DFT results

Compound  Symmetry  System  expt.  Method  Result
CoBrCl  Pmn2_1  -  -  a study of an altermagnet's splitting in HSE06 (with r2SCAN's k-mesh correction)  average altermagnetic spin splitting (HSE06) 0.048 eV
barium cobalt technetium oxide BaCo4TcO7  F-43m  -  -  r2SCAN+U  crystallographic density Dx 5.93 g/cm^3; ΔE vs. competing phases 54 meV/atom
Ba2EuBiO6  P-1  -  -  r2SCAN+rVV10  crystallographic density Dx 7.55 g/cm^3; ΔE vs. competing phases -86 meV/atom; cohesive energy Ec 5.21 eV atom⁻¹
intermetallic IrBe2  I4/mmm  -  -  r2SCAN  volume per atom 10 Å^3/atom
Sn3Ge2O10  P2_1/c  compare: mixture  -  PBEsol  volume V from the PBE functional revised for solids (PBEsol) 10.86 Å^3/atom; formation energy calculated with the PBEsol functional -1.684 eV atom⁻¹
cobalt carbide Co4C  Pm-3m  -  -  r2SCAN  crystallographic density Dx 8.07 g/cm^3; cohesive energy Ec 5.02 eV atom⁻¹; density of states at the Fermi energy 1.102 per eV per atom
ZnIn2Se4  I-4  -  density = 5.44 g/cm³ (defect chalcopyrite)  PBE  crystallographic density Dx 5.11 g/cm^3; ΔE vs. competing phases -18 meV/atom; cohesive energy Ec 2.92 eV atom⁻¹
calcium aluminum germanide CaAlGe  P-6m2  -  -  PBE  enthalpy of formation -0.4 eV atom⁻¹
Ge3Sb2As4Te  R3m  -  -  vdW-DF3-opt2  total magnetic moment per atom 0.0 Bohr magnetons per atom
Al3(BO3)2F3  R32  -  -  r2SCAN  enthalpy of formation -3.1 eV atom⁻¹
AuS2I  C2/m  -  -  r2SCAN+rVV10  crystallographic density Dx 6.43 g/cm^3; ΔE vs. competing phases 59 meV/atom; cohesive energy Ec 2.84 eV atom⁻¹
WICl  P-1  -  -  r2SCAN+rVV10  volume per atom 28 Å^3/atom
scheelite-type zirconium germanate  -  -  -  PBE  rigidity modulus 84 GPa; modulus of elasticity 221 GPa
iron tantalum oxide Fe3TaO6  P1  -  -  r2SCAN+U  crystallographic density Dx 6.76 g/cm^3; ΔE vs. competing phases 25 meV/atom
Cs2NaNbF6  Fm-3m  -  -  r2SCAN  rigidity modulus 16.3 GPa; modulus of elasticity 43 GPa
intermetallic MnOs  Pnma  double counting: following, kelvin: 600  -  PBEsol+DMFT at 600 K, paramagnetic  DMFT bandgap Eg in the PM phase 0.0 eV; effective mass enhancement from dynamical mean-field theory 1.9; electronic specific heat coefficient γ per formula unit from dynamical mean-field theory 10.0 mJ/(mol K²); maximum persistent local magnetic moment along one axis in the paramagnetic state (DMFT) 1.0 μ_B; largest DMFT instantaneous on-site magnetic moment (z component) 2.38 μ_B
Ca3Cu2O4Br2  I4/mmm  -  -  PBE  total magnetic moment per atom 0.0 Bohr magnetons per atom
cesium yttrium cobalt oxide CsYCoO4  R-3  -  -  r2SCAN+U  crystallographic density Dx 4.14 g/cm^3
Si6I7Br7  P1  -  -  r2SCAN+D4  theoretical smallest direct band-gap energy Eg,dir 2.81 eV
manganese palladium arsenide MnPdAs  P4/nmm  -  -  r2SCAN  total magnetic moment per atom 1.3 Bohr magnetons per atom
intermetallic WRe2Ni2Os  Pmma  -  -  r2SCAN  total magnetic moment per atom 0.0 Bohr magnetons per atom
BeSiSe3  P4_2/mnm  -  -  r2SCAN+rVV10  total magnetic moment per atom 0.0 Bohr magnetons per atom
cesium sodium indium antimonide Cs2NaInSb2  Ibam  -  -  PBE  volume per atom 41 Å^3/atom
calcium manganese iron oxide CaMnFe2O6  Amm2  -  -  r2SCAN+U  enthalpy of formation -2.1 eV atom⁻¹